{"formula": "In2AsSb", "sg": "P-4m2, #115", "case": "at the lattice parameters of In2PSb", "xc": "PBE", "lowest q = 0 optical phonon frequency ν_opt (minus sign if imaginary) [1/cm]": 36.04}